When HfZrN2 in P-3m1 (+0.75% uniaxial strain along [11-20]) is calculated with MACE-MPA-0 (machine-learned potential), the atomic volume is 12 Å3/atom. We ran PET-MAD-S 1.6+D3(BJ) (machine-learned potential) on the sodium copper selenide NaCuSe in P4/nmm (biaxially strained by +2.4% in the (110) plane, cell otherwise fixed) (remark: without LO-TO splitting) and found that its ω$_{max}$(Γ) is 191 cm⁻¹.